Calculated properties

- orthorhombic PbSeSnTe in Amm2: r2SCAN theoretical band gap 0.15 eV
- Ti2CN4 in P-3m1, on the lattice of Hf2CN4: r2SCANh+SOC theoretical band gap 1.47 eV
- cubic LiPbRhTi in F4̄3m, -0.5% uniaxial strain along [001]: HSE06 theoretical band gap 1.44 eV
- tetragonal CrSe₂V in P4̄m2: vdW-DF-C09 theoretical band gap 0.00 eV
- cubic Cu₅Sr in F4̄3m: PBEsol theoretical band gap 0.00 eV
- orthorhombic O₄TiV in Pnc2: r2SCAN theoretical band gap 0.00 eV
- monoclinic Al₂AuMg₄Pt₃ in C2: HISS theoretical band gap 0.00 eV
- SrCaSeTe in R3m: MS2 theoretical band gap 2.02 eV
- hexagonal BiCePd in P6₃/mmc: r2SCAN theoretical band gap 0.00 eV
- tetragonal Ni₆SnW in P4/mmm: r2SCAN theoretical band gap 0.00 eV
- orthorhombic AsCoTe in Pmn2₁: r2SCAN theoretical band gap 0.00 eV
- orthorhombic SSe₂TeZn₄ in Pmm2: PBEsol theoretical band gap 0.91 eV